Calculated properties

Compound	Space group	Theory	Elastic modulus c16 [GPa]
HgCd4O5	I4/m	r²SCAN	-3.0